Computed values

DD-RSH-CAM with spin-orbit coupling predicts that cubic Sr2RuH6 (Fm-3m, #225) has an offset of the lowest direct gap above the band gap calculated with DD-RSH-CAM of 0.08 eV.
DD-RSH-CAM with spin-orbit coupling gives Cd4InGaAs2S4 (Cm) an offset of the lowest direct gap above the band gap calculated with DD-RSH-CAM of 0.00 eV.
DD-RSH-CAM with spin-orbit coupling gives zinc-blende ZnS (F-43m) an offset of the lowest direct gap above the band gap calculated with DD-RSH-CAM of 0.00 eV.
DD-RSH-CAM with spin-orbit coupling predicts that tetragonal CaMgSi2As4 (I-4, #82) has an offset of the lowest direct gap above the band gap calculated with DD-RSH-CAM of 0.00 eV.
DD-RSH-CAM gives monoclinic NaVCl6 (C2/c, #15) an offset of the lowest direct gap above the band gap calculated with DD-RSH-CAM of 0.00 eV.
DD-RSH-CAM gives Mg7SiN6 (Ibam) an offset of the lowest direct gap above the band gap calculated with DD-RSH-CAM of 0.18 eV.
DD-RSH-CAM with spin-orbit coupling predicts that trigonal HgGe4Te5 (P3m1, #156) has an offset of the lowest direct gap above the band gap calculated with DD-RSH-CAM of 0.29 eV.
DD-RSH-CAM with spin-orbit coupling predicts that tetragonal KNaCuAsO4 (I-4, #82) has an offset of the lowest direct gap above the band gap calculated with DD-RSH-CAM of 0.15 eV.
DD-RSH-CAM with spin-orbit coupling predicts that monoclinic Hg2Ga4GeSiP8 (Pm, #6) has an offset of the lowest direct gap above the band gap calculated with DD-RSH-CAM of 0.00 eV.
DD-RSH-CAM gives rhombohedral calcium titanate (R3c, #161) an offset of the lowest direct gap above the band gap calculated with DD-RSH-CAM of 0.12 eV.